Calculated properties

orthorhombic hafnium tungsten titanium oxide HfW$_{2}$TiO$_{8}$ [Cmmm]
functional: GGA-PBEsol
softest optical mode frequency at q = 0 (negative if unstable): -200.0 cm-1

tetragonal Nb$_{4}$CN$_{2}$ [I$\bar{4}$m2]
functional: GGA-PBEsol
softest optical mode frequency at q = 0 (negative if unstable): 149.9 cm-1

orthorhombic hafnium tantalum carbide Hf$_{2}$Ta$_{3}$C$_{5}$ [Immm]
functional: PET-OMat-S (machine-learned potential)
softest optical mode frequency at q = 0 (negative if unstable): 90.19 cm-1

orthorhombic PbCrO$_{4}$ (lead(II) chromate) [Cmmm]
functional: MACE-MPA-0 (machine-learned potential)
softest optical mode frequency at q = 0 (negative if unstable): 70.13 cm-1